Simulation summary

r2SCAN+rVV10 run on Zn2PtLi (F-43m), (110) slab finished: surface energy = 1.2 J/m2
DFT-r2SCAN run on Mo3Zr2C5 (P-6m2), (10-11) slab finished: surface energy = 2.8 J/m2
r2SCAN+D4 run on MoBTe3 (P-3m1), (0001) surface finished: surface energy = 0.2 J/m2
DFT-r2SCAN run on TlPd3Fe (Cmmm), (010) slab finished: surface energy = 0.6 J/m2
DFT-r2SCAN run on Li2SrSiO4 (Ama2), (110) surface finished: surface energy = 0.9 J/m2
DFT-r2SCAN run on Cu3CrS4 (P-43m), (100) surface finished: surface energy = 0.5 J/m2
DFT-r2SCAN run on Pd3Cs (R-3), (0001) slab finished: surface energy = 0.2 J/m2
DFT-r2SCAN run on Ba4CaZnSe2O12 (R-3m), (0001) surface (remark: may be polar) finished: surface energy = 1.4 J/m2
DFT-r2SCAN run on ZrSc4N4 (C2/m), (10-2) slab finished: surface energy = 1.4 J/m2
r2SCAN+rVV10 run on AlOsSb (Cmce), (110) slab finished: surface energy = 1.1 J/m2
r2SCAN+rVV10 run on BiCs3O (P31), (2-1-11) slab (remark: may be polar) finished: surface energy = 0.3 J/m2
DFT-r2SCAN run on RhNi2Ti (P4/mmm), (110) slab finished: surface energy = 2.7 J/m2
r2SCAN+rVV10 run on Sn2CdMgAs4 (I-4), (110) slab finished: surface energy = 0.7 J/m2
DFT-r2SCAN run on Ti7LaBaRb31O32 (P1), (210) slab finished: surface energy = 0.4 J/m2
DFT-r2SCAN run on AlIn4As5 (I-4m2), (101) slab finished: surface energy = 0.7 J/m2
DFT-r2SCAN run on Ir2Fe (Immm), (110) slab finished: surface energy = 2.2 J/m2
DFT-r2SCAN run on Fe2ZrSi2 (I4/mmm), (103) slab finished: surface energy = 1.8 J/m2
DFT-r2SCAN run on Co5Fe4 (I4/mmm), (301) slab finished: surface energy = 2.6 J/m2
DFT-r2SCAN run on Ca4Ga6O12(O2) (Fmm2), (311) surface finished: surface energy = 1.1 J/m2
DFT-r2SCAN run on ScAl7O12 (R-3), (0001) surface finished: surface energy = 1.7 J/m2
DFT-r2SCAN run on Tl3Pd5 (Cmcm), (100) slab finished: surface energy = 0.9 J/m2
r2SCAN+rVV10 run on Ga2O3 (P-3), (0001) surface finished: surface energy = 0.1 J/m2
r2SCAN+rVV10 run on Au3Cu2K (P6/mmm), (10-10) slab finished: surface energy = 1.0 J/m2
DFT-r2SCAN run on Ru8ThNd7O24 (Pm), (100) slab finished: surface energy = 1.7 J/m2
DFT-r2SCAN run on Ir2GeSb (P21/m), (011) slab finished: surface energy = 1.2 J/m2
DFT-r2SCAN run on Ga2PtMg (Cmcm), (010) slab finished: surface energy = 1.1 J/m2
DFT-r2SCAN run on TiHfSr2O6 (P21/c), (211) slab finished: surface energy = 1.4 J/m2
DFT-r2SCAN run on Zr30NiIn4CBi18 (P31m), (10-11) surface, no spin finished: surface energy = 1.2 J/m2
DFT-r2SCAN run on CdIr5NiMgB2 (Cmmm), (010) slab finished: surface energy = 1.9 J/m2
DFT-r2SCAN run on Nb4SrNa3O12 (P42mc), (001) slab finished: surface energy = 1.1 J/m2
DFT-r2SCAN run on Ta3Cu6La3Ba6O25 (Pmm2), (100) slab finished: surface energy = 1.2 J/m2
DFT-r2SCAN run on o-triiron boride, (110) slab finished: surface energy = 2.6 J/m2